{"compound": "MgRuO4", "system": "(001) film, about 8 Å thick ({101} on the underlying tetragonal axes)", "method": "DFT-PBEsol", "work function Φ [eV]": 5.47}
{"compound": "orthorhombic Mg₃RhGa₂", "space_group": "Immm", "system": "(0 1 0) surface, d_slab = 8.8 Å", "method": "DFT-HSE06", "work function Φ [eV]": 4.17}
{"compound": "NiSi", "system": "(001) film, thickness ~8 Å, Co replacing the outermost Ni atoms", "method": "DFT-HSE06", "work function Φ [eV]": 4.64}
{"compound": "Ni2CuIn2", "space_group": "P-3m1", "system": "(10-10) surface, 14.3 Å film", "method": "DFT-r2SCAN", "work function Φ [eV]": 4.41}
{"compound": "orthorhombic Au₆Ag₅Cu", "space_group": "Immm", "system": "(0 0 1) surface, d_slab = 6.1 Å", "method": "DFT (LDA)", "work function Φ [eV]": 4.96}
{"compound": "CrRh₄", "system": "(110) film, parent-cubic {210} orientation, thickness of about 13 Å, with replacement of the outermost rhodium by copper", "method": "DFT-PBEsol", "work function Φ [eV]": 4.75}
{"compound": "tetragonal Sr₂NbO₄", "space_group": "I4/mmm", "system": "(1 0 0) surface, d_slab = 4.0 Å", "method": "DFT-HSE06", "work function Φ [eV]": 2.29}
{"compound": "HfGe₂BiO₈", "system": "(100) film, thickness ~10 Å, Se replacing the outermost O atoms", "method": "mBEEF", "work function Φ [eV]": 6.14}
{"compound": "tetragonal BaRuP", "space_group": "P4/nmm", "system": "(1 0 0) surface, d_slab = 6.0 Å", "method": "HSEsol+SOC", "work function Φ [eV]": 2.94}
{"compound": "TiWNi2Si2", "space_group": "P21/m", "system": "(010) surface, 5.4 Å film", "method": "DFT-r2SCAN", "work function Φ [eV]": 4.81}
{"compound": "rhombohedral Ta₂Mo₃", "space_group": "R-3m", "system": "(0001) surface, d_slab = 4.6 Å", "method": "r2SCAN+SOC", "work function Φ [eV]": 3.58}
{"compound": "Hf₄InC₂Sb", "system": "(11-20) film, approximately 8 Å thick, indexed in the unit cell of the ordered structure", "method": "N12", "work function Φ [eV]": 3.36}
{"compound": "tetragonal ZrWO₄", "space_group": "I4₁/amd", "system": "(1 1 0) surface, d_slab = 5.2 Å", "method": "r2SCAN+rVV10", "work function Φ [eV]": 3.33}
{"compound": "HfNbSn", "space_group": "I4/mmm", "system": "(001) surface, 7.6 Å film", "method": "DFT-PBEsol", "work function Φ [eV]": 3.95}
{"compound": "tetragonal Sc₄ZrAg₅", "space_group": "P4/mmm", "system": "(1 1 0) surface, d_slab = 4.7 Å", "method": "r2SCAN+D3(BJ)-ATM", "work function Φ [eV]": 3.64}
{"compound": "Cu₂GeTe₃", "system": "(010) film, thickness ~13 Å, Se replacing the outermost Te atoms", "method": "DFT-PBEsol", "work function Φ [eV]": 4.69}
{"compound": "ScAs", "system": "(001) film, thickness ~14 Å, Y replacing the outermost Sc atoms", "method": "N12-SX", "remark": "doubtful", "work function Φ [eV]": 3.73}
{"compound": "CrB-type YGe", "system": "(1 0 0) surface, d_slab = 6.4 Å", "method": "PBEsol+D3(BJ)", "work function Φ [eV]": 3.83}
{"compound": "Pd₅SnTe₂", "system": "neutral Pd on the Sn site in a sheet, periodic cell with 32 atoms", "method": "DFT-r2SCAN", "work function Φ [eV]": 4.60}
{"compound": "tetragonal LaAg₄Al₂", "space_group": "I4/mmm", "system": "(1 0 0) surface, d_slab = 3.5 Å", "method": "MS-B86bl", "work function Φ [eV]": 4.07}
{"compound": "Ta2AlO6", "space_group": "P42/mnm", "system": "(100) surface, 7.0 Å film", "method": "DFT-PBEsol", "work function Φ [eV]": 4.18}
{"compound": "Sc₃PdO", "system": "(100) film, ~9 Å thick, indexed on the ordered crystal's axes, outermost Sc replaced by Bi", "method": "DFT-r2SCAN", "work function Φ [eV]": 4.12}
{"compound": "monoclinic Ag₂Cu₃Al₂", "space_group": "C2/m", "system": "(0 0 1) surface, d_slab = 6.9 Å", "method": "vdW-DF2", "work function Φ [eV]": 4.61}
{"compound": "orthorhombic WIr₂Al₈", "space_group": "Immm", "system": "(0 0 1) surface, d_slab = 11.0 Å", "method": "r2SCAN+SOC", "work function Φ [eV]": 4.79}